DFT results

compound  symmetry  case  functional  remark  result
4H-SiC  -  complex formed by a H interstitial and an O interstitial (H_i–O_i), 4H polytype, charge +1, Cs symmetry, local vibrational mode: the highest of 7, mainly a stretch of C-H  HSE06 at r2SCAN's lattice  -  harmonic vibrational frequency 3047 cm⁻¹
alpha-Al2O3  R-3c  complex formed by Y incorporated on the Al sublattice and a H interstitial (Y_Al–H_i), charge +1, C1 symmetry, local vibrational mode: the highest of 3, mainly a stretch of O-H  PBEsol at r2SCAN's lattice  rough, as the stretch pulls hard on its neighbours  harmonic vibrational frequency 2946 cm⁻¹
amorphous SiO2 with 4.1 OH per nm²  -  band of the O-H stretch of hydrogen-bonded OH bonded to Si (one mode per cell) at the reacting site after the step O-H* + O-MoCl4* → (O)2MoCl3* + HCl (earlier: MoCl5 binds at O-H and loses Cl as HCl), 1.5 nm² cell  r2SCAN+rVV10  such values missed their lab check in r2SCAN+rVV10; one small patch, and a learned potential made the glass; the product may have lower forms  harmonic frequency 3509 cm⁻¹; harmonic band position after H → D exchange 2560 cm⁻¹
(2×1) Si(001) with H termination everywhere else  -  band of the symmetric Ge-H stretch of GeH3 bonded to Ge (2 modes per cell) at the reacting site after the step Ge2H6(g) → GeH3* + GeH3* (at the two atoms of one dimer (bare Ge and bare Ge)), 2.4 nm² cell  r2SCAN+rVV10  the product may have lower forms  intensity-weighted ⟨ν̃_harm⟩ 2120 cm⁻¹; anharmonicity-corrected wavenumber (Morse model) 2043 cm⁻¹; harmonic band position after H → D exchange 1503 cm⁻¹
gaseous CoCl(OH)⁻  -  triplet, anion of: chloro(hydroxo)cobalt  ωB97X-D3(BJ)  -  harmonic vibrational frequency of mode 1 of 6 (ascending order) 119 cm⁻¹; harmonic vibrational frequency of mode 2 of 6 (ascending order) 131 cm⁻¹; harmonic vibrational frequency of mode 3 of 6 (ascending order) 323 cm⁻¹; harmonic vibrational frequency of mode 4 of 6 (ascending order) 567 cm⁻¹; harmonic vibrational frequency of mode 5 of 6 (ascending order) 622 cm⁻¹; harmonic vibrational frequency of mode 6 of 6 (ascending order) 3869 cm⁻¹
monoclinic HfO2  P21/c  Si on Hf's site next to interstitial Cu, charge -1, C1 symmetry, local vibrational mode: the highest of 2, mainly a stretch of O-Si  PBEsol at r2SCAN's lattice  its lab check passed, but had no case like this; may lie within the host's longitudinal optical band  harmonic vibrational frequency 828 cm⁻¹
clean Si0.75Ge0.25(001)-2×1  -  band of the antisymmetric stretch of H bonded to two Si (one mode per cell) at the reacting site after the step Si2H6(g) → Si2H5* + H* (at the two atoms of one dimer (bare Si and bare Si)), 2.4 nm² cell  rev-vdW-DF2  the product may have lower forms  harmonic frequency 1726 cm⁻¹
Ge-I  -  substitutional P impurity (PGe), at the measured lattice, charge +1, Td symmetry, local vibrational mode: the only one, 3-fold degenerate  HSE06  -  vibrational wavenumber in the harmonic approximation using a cell with 64 sites and a single k point 345 cm⁻¹